Calculated properties

[rVV10] Xe (P63/mmc), at 1.5 GPa: m_e* = 0.31 mₑ
[PET-MAD-S 1.6 (machine-learned potential)] Li2BaAsP (I4mm): formation energy = -1.04 eV per atom
[rev-vdW-DF2] HfMoS2Te2 (P-6m2): Voigt–Reuss–Hill shear modulus = 22.74 GPa, modulus of elasticity (Hill average) = 57.67 GPa, C11 = 128.9 GPa, C12 = 44.52 GPa, C13 = 15.85 GPa, C33 = 38.62 GPa
[HSE06@PBE] SnS, freestanding sheet: ionization energy = 4.72 eV